{"formula": "Sc6Ag5Bi", "sg": "Immm", "case": "neutral Ag vacancy (site 1 of 3), 24-atom cell", "xc": "DFT-HSE06", "electronic DOS in a window of about ±0.4 eV centered on the Fermi energy [states/eV per atom]": 0.587}
{"formula": "CaRuRhC2", "sg": "I-4m2, No. 119", "case": "(100) face, 14.8 Å film", "xc": "PET-OMAD-S (machine-learned potential)", "E_surf [J/m^2]": 1.5}